gas-phase reaction BCl2(OEt) → BCl2(OH) + C2H4 / transition-state theory on PBE0-D3(BJ) (remark: not checked against measurements) / lg(k∞/s⁻¹) at T = 200 °C: -13.8 / lg(k∞/s⁻¹) at T = 300 °C: -9.0 / lg(k∞/s⁻¹) at T = 400 °C: -5.6
gas-phase reaction PH2(OEt) → PH + EtOH / transition-state theory on PBE0-D3(BJ) (remark: not checked against measurements; the products need a change of spin) / lg(k∞/s⁻¹) at T = 200 °C: -15.3 / lg(k∞/s⁻¹) at T = 300 °C: -10.2 / lg(k∞/s⁻¹) at T = 400 °C: -6.6